We ran hybrid DFT (HSE06) on a (010) slab of GaAlAsSb in Pmm2 (d_slab = 18.8 Å) and found that its electron affinity (EA) is 3.95 eV.
We ran DFT-LDA on a (010) slab of Cd3Se2Te in Imm2 (d_slab = 19.8 Å) and found that its electron affinity (EA) is 4.90 eV.
When a two-dimensional structure of TiSnS3Se is calculated with HSE12s (remark: doubtful), the electron affinity (EA) is 5.23 eV.
We ran DFT (PBEsol) on the (010) surface of Rb2HOCl in P21/m (8.8 Å film) and found that its electron affinity (EA) is 1.45 eV.
We ran r²SCAN+rVV10 on a sheet of Mn2GeBr6 in C2/m (1 layer) and found that its electron affinity (EA) is 3.74 eV.
We ran DFT (r2SCAN) on a (100) slab of copper(II) tantalate in Imm2 (d_slab = 8.5 Å) and found that its electron affinity (EA) is 6.16 eV.
When a (11-20) slab of Cd3HgS2Se2 in R3m (d_slab = 8.4 Å) is calculated with DFT (PBEsol), the electron affinity (EA) is 4.50 eV.
When a (001) slab of KGaH2 in Cmcm (d_slab = 9.0 Å) is calculated with HISS, the electron affinity (EA) is 2.25 eV.
We ran hybrid DFT (HSE06) on a (010) slab of Cu2ZnSiS3Te in Cm (d_slab = 11.3 Å) and found that its electron affinity (EA) is 3.56 eV.
We ran DFT (PBEsol) on the (11-20) surface of Pb4SnS5 in R-3m (4.2 Å film) and found that its electron affinity (EA) is 3.18 eV.
When a (11-20) slab of zinc(II) selenide in R3m (d_slab = 8.0 Å) is calculated with DFT (r2SCAN), the electron affinity (EA) is 3.48 eV. Measurements on ZnSe (F-43m) find an electron affinity of 4.09 eV (approximate value).
We ran DFT (r2SCAN) on a Hf-for-Ti substitution in a sheet of TiS2I2 (sublattice concentration 1/8) and found that its electron affinity (EA) is 5.07 eV.